DFT results

We ran r2SCAN meta-GGA on Se replacing Si in wurtzite silicon carbide (1 in 18) and found that its theoretical largest spacing between adjacent energy levels near the Fermi level is 1.084 eV and its theoretical HOMO-LUMO gap is 0.232 eV. Experimentally, undoped SiC (2H, P63mc) has a band gap of 3.3 eV.